First-principles data

compound; symmetry; theory; result
La5Sb4P; I4/mmm; r2SCAN+rVV10; volume 37.2 Å³ per atom
SnPO3Cl3; C2/m; r²SCAN; first-stage gravimetric O2 release capacity 2.6 %